DFT results

optB88-vdW//rev-vdW-DF2 gives the step CH3OH* → CH3O* + H* on p-cymene-precovered Ru(10-15) (0.6 p-cymene/nm²) (1.69 nm² cell, cymene: p-cymene) (remark: the same calculation in rev-vdW-DF2 missed its lab check on clean surfaces' barriers; the search may have missed a lower arrangement of the layer) a forward activation barrier from the adsorbed reactant of 0.51 eV and a reverse barrier referenced to the products adsorbed separately of 1.51 eV.

optB88-vdW//rev-vdW-DF2 predicts that CH3CH(CH3)OH* → CH3CH(CH3)O* + H* on Mo(110) precovered with 4.5 N(CH3)2/nm² (simulation cell of 1.12 nm² in the surface plane) (remark: the same calculation in rev-vdW-DF2 missed its lab check on clean surfaces' barriers; the layer rearranges into a higher form than its reference, and a lower one may exist) has a forward activation barrier from the adsorbed reactant of 0.44 eV.

RPBE//rev-vdW-DF2 predicts that the decomposition of *CH3OH to *CH3 and *OH on CH2CHCH2-modified Ir(211) (CH2CHCH2 coverage 1.8 nm⁻²) (simulation cell of 1.09 nm² in the surface plane) has a forward activation barrier from the adsorbed reactant of 1.57 eV, a reverse barrier referenced to the products adsorbed separately of 2.60 eV, an apparent activation energy relative to the gas-phase reactant of 1.59 eV and an ETS(covered) − ETS(clean), both relative to the gas phase of 0.26 eV.

RPBE//rev-vdW-DF2 predicts that the reaction Rh(CH2CHCHCH2)(Cp)* → Rh(Cp)* + CH2CHCHCH2* on Rh(111) precovered with 1.9 (Cp) per nm² (1.57 nm² cell) (remark: an adsorbate's ring lies on the surface, and has nearly left its metal; an adsorbed state may be short-lived; the barrier may be too high, as the path starts above the reactants' lowest state; DFT didn't follow the whole path; the reactant is unbound in this method, so this means little) has a forward activation barrier from the adsorbed reactant of 1.51 eV.

optB88-vdW//rev-vdW-DF2 predicts that the elementary step Hf(HF)NF2* → HfNF2* + HF* on HfN(100) with mixed Hf/N termination (remark: the same calculation in rev-vdW-DF2 missed its lab check; a reactant or product has no intact minimum) has a forward activation barrier from the adsorbed reactant of 0.54 eV.